Calculated properties

Within r²SCAN, a Mg dopant on a B site adjacent to N on the B site in h-BN (at the experimental lattice parameters, charge state +1) (remark: such values missed their lab check) is found to have an initial-state N 1s core-level binding energy shift relative to the pristine crystal for an atom 1.0 Å from the defect center of 2.97 eV, an initial-state N 1s ΔBE referenced to the defect-free host (1 atom, distance to defect center 1.8 Å, algebraic minimum over 2 nonequivalent sites at that distance) of -1.17 eV, a N 1s BE(defective) − BE(pristine), initial state only, single atom, higher-valued of 2 kinds of site at 1.8 Å from the defect centre of 8.59 eV, an initial-state N 1s core-level binding energy shift relative to the pristine crystal for an atom 2.2 Å from the defect center of 3.90 eV, an initial-state N 1s core-level binding energy shift relative to the pristine crystal for an atom 2.4 Å from the defect center of -1.77 eV and an initial-state N 1s core-level binding energy shift relative to the pristine crystal for an atom 3.0 Å from the defect center of 1.71 eV.
A B dopant on a Ga site adjacent to a Cd dopant on a Ga site in wurtzite GaN (charge state -1) was studied in r²SCAN (remark: such values missed their lab check), where its N 1s BE(defective) − BE(pristine), initial state only, single atom, higher-valued of 2 kinds of site at 3.6 Å from the defect centre equals -0.47 eV.